Computed values

1. Ni3Sm5C (#11): DFT-r2SCAN density 7.76 g/cm³, states at Fermi level 0.75 per eV per atom
2. Au4CuPd2Ni (#123), (113) surface plane: DFT-PBEsol surface energy 1.5 J/m2
3. Mn2Sr3Sb2Te2 (#166): r²SCAN+rVV10 volume 32 Å³/atom
4. HoCoFeCl7 (P-1): r²SCAN+U+rVV10 volume 23 Å³/atom
5. AlSc2FeO6 (#187): DFT-HSE06 computed least direct gap 3.21 eV, density 4.14 g/cm³, energy above competing phases 28 meV/atom
6. NiTeO4 (#30): r²SCAN+U computed least direct gap 1.66 eV
7. Ru2Si2O9 (P1): r²SCAN+rVV10 volume 12 Å³/atom
8. Zn2CuCoMgAs3 (#25): r²SCAN+rVV10 (remark: the magnetic order is undecided) magnetic moment 0.1 μB/atom